DFT results

Crystal & System & Theory & Remark & Excess stress per surface in the direction of the 7.22 Å cell edge (positive values tensile) [N/m] & Surface excess stress per side of the slab, at right angles to the 7.22 Å cell axis (negative if compressive) [N/m] & Absolute off-diagonal in-plane component of the excess stress tensor per face, with one axis along the 7.22 Å cell edge [N/m] \\
\hline
free-standing cubic (P-43m) ZrO2(111) slab with 5 cation layers & 2 H2O adsorbed on each surface per 45 Å² cell & r²SCAN+rVV10 & not checked against measurements; the film left that phase as it relaxed, and what it became depends on the search & 2.40 & 3.34 & 0.90 \\